Computed values

Calculations on Sc3CrO6 (R-3) with r2SCAN+rVV10 (remark: the highest polar mode's) yield an ωTO(Γ) of 639 1/cm.